| Crystal | Space group | Case | Theory | Remark | Result |
|---|---|---|---|---|---|
| α-tungsten disilicide | - | tin at the silicon position (Sn_Si), 1 out of 18 | MACE-MPA-0 (machine-learned potential) | - | substitutional energy 2.49 eV |
| Al₂Cu | Cmcm | neutral vacant aluminum site (Va_Al) (next to 6 Al and 6 Cu), 36-atom simulation cell, Al-rich chemical potentials | r2SCAN | doubtful | formation energy E_f 0.50 eV |
| InSn | P4/mmm | (110) surface, 4.7 Å film | r2SCAN | - | work function 4.43 eV |
| InOBr (indium oxybromide) | Pmmn | two-dimensional (2D) nanosheet, layer count 2 | LDA | - | electron effective mass m* 0.28 m0 |
| WTiNb2O8 | Pm | - | PBE | doubtful: it includes the strain energy of another functional's geometry | formation energy per atom -2.44 eV atom⁻¹ |
| Li₂Si | R3̄m | neutral silicon on the lithium site (Si_Li) (11-fold site), supercell of 24 atoms | PBE | - | DOS within ~0.4 eV of E_F 0.258 states/eV per atom |
| PaSb₂ (protactinium diantimonide) | P4/nmm | - | r2SCAN | - | cell volume per atom 27.4 Å3/atom |
| GeSiCSn | P3m1 | neutral vacant silicon site (Va_Si) (next to 1 C), 32-atom cell, chemical potentials of the pure elements | r2SCAN | doubtful | formation energy E_f 2.93 eV |
| PtPdSi₂(100) surface | Pmn2₁ | film thickness 3.6 Å | PBEsol | - | E_surf 1.44 J/m² |
| Ti₂NP | R3̄m | selenium at the phosphorus position (Se_P), doped with 25% selenium | PBE | doubtful: the average over energy may be far from the value at the Fermi level itself, and can even change the other way | DOS within ~0.4 eV of E_F 0.463 states/eV per atom |
| Al₃GaN₂P₂ | P3m1 | - | PET-OMAD-S (machine-learned potential) | - | cell volume per atom 15.2 Å3/atom |
| InAlAs2 | P3m1 | - | PBEsol | - | calculated minimum vertical band gap 0.526 eV |
| InSbSTe2 | - | sheet | PBEsol | doubtful | electron affinity (EA) 5.26 eV |
| In2GaP2As | P3m1 | neutral P vacancy (next to 3 Ga and 1 In), 24-atom cell, from the pure elements | PBEsol | - | formation energy E_f 2.35 eV |
| MgInGaSnN₄ | Pm | - | MACE-MPA-0 (machine-learned potential) | - | formation energy per atom -0.29 eV atom⁻¹ |
| InGaS2 | P-3m1 | As substituting for S (next to 3 Ga), 6.25% As | PBE+D3(BJ) | doubtful: the moment doesn't fit the electron count, so bands are partly filled on this k-mesh | cell spin magnetic moment 0.562 μ_B; largest on-site spin moment 0.100 μ_B |
| TiNiSi₂ | P4/mmm | palladium at the nickel position (Pd_Ni), doped with 12.5% palladium | LDA | - | lattice constant a 3.777 Å; unit cell dimension c 3.467 Å; average of the 12 shortest interatomic distances from the doping site 2.664 Å; relative change in volume per atom 1.538 % |
| Pb₃CdS₄ | R3̄m | - | PET-OMat-S (machine-learned potential) | - | lowest zone-center optical phonon frequency (negative if imaginary) 35.96 cm-1 |
| ZnCd₂Se₂Te | P3m1 | neutral zinc on the tellurium site (Zn_Te), 24-atom cell, chemical potentials of the pure elements | revTPSS | doubtful: it includes the strain energy of another functional's geometry | formation energy E_f 3.53 eV |
| YScN2 | P4/mmm | (110) surface, 7.0 Å film | r2SCAN | - | electron affinity (EA) 2.73 eV |
| monoclinic InGaO₃(100) surface | - | film thickness 19.0 Å | PBEsol | - | ionisation energy 6.70 eV |
| SiGeO₄ | Cmmm | gallium at the germanium position (Ga_Ge), 1 out of 4 | revTPSS | doubtful: it includes the strain energy of another functional's geometry | substitutional energy 1.17 eV |
| ScAlN₂ | P3m1 | germanium at the nitrogen position (Ge_N) (next to 3 Al and 1 Sc), 1 out of 18 | PBE | - | lattice constant a 3.398 Å; unit cell dimension c 5.242 Å; average of the 4 shortest interatomic distances from the doping site 2.455 Å; relative change in volume per atom 4.410 % |
| δ-TiH2 | Fm-3m | (110) surface, 10.8 Å film | PBEsol | - | E_surf 1.90 J/m² |